Formula; Case; Functional; Remark; Result
regular Si-Si bond with added H and OH near the interface of nitrided SiO2 on Si(001); 1.2 Å into the Si from interface 1; TASK; "one site in one model; one charge is only metastable; a lower structure may be missing; its rebonding leaves an atom further out short of a bond; the defect moves or rebonds away from this site; the same calculation in HSE06 missed its lab check"; "transition level above valence band of Si (0/-1) 2.53 eV; transition level above valence band of Si (0/-2) 1.98 eV; transition level above valence band of Si (-1/-2) 1.42 eV"
dangling bond on a silicon atom with two Si and one O nearest neighbors, in the vicinity of the HfSiO4/Si(001) interface; 0.6 Å into the Si from interface 2, the lower (001) face of Si against HfSiO4; HISS; "one site in one model; one charge is only metastable; a nearby site is lower; a lower state of another sort isn't counted; the same calculation in HSE06 failed its lab check"; transition level above valence band of Si (0/-1) 1.45 eV